Simulation summary

Compound & Symmetry & Theory & Remark & Result \\
\hline
HgSn2ZnSe4 & C2/m & SevenNet-l3i5 (machine-learned potential) & doubtful: it relaxed to a cell whose proportions differ from the given one's by over 8% & lowest Γ-point phonon frequency excluding acoustic modes (imaginary reported as negative) -65.24 1/cm \\
Ba3Hf2TiO9 & P-3m1 & GGA-PBEsol & - & static dielectric constant κ 69.4 \\